r2SCAN+rVV10 predicts that the reaction O-SiH2(NEt2)* + H2 → O-SiH3* + HNEt2 (co-reactant's ligand exchange; following O-H* + SiH2(NEt2)2 → O-SiH2(NEt2)* + HNEt2; the grafted Si is bonded to one O of the surface) on α-cristobalite SiO$_2$(101) with a single-silanol density of 4.9 nm⁻² (computational cell spanning 1.63 nm^2) has a length of the new Si-H bond in the product of 1.48 Å.